First-principles data

Compound	Space group	Theory	Theoretical density [g cm⁻³]	Decomposition energy (negative if stable) [meV/atom]
silver indium selenide (AgIn5Se8)	P-42m, no. 111	rev-vdW-DF2	5.44	-1